BaLaMnTe4 (space group P21/m)
functional: r2SCAN+rVV10
energy above the hull (EAH): 39 meV/atom
E_coh: 4.29 eV atom⁻¹
volumetric mass density: 5.88 g/cm^3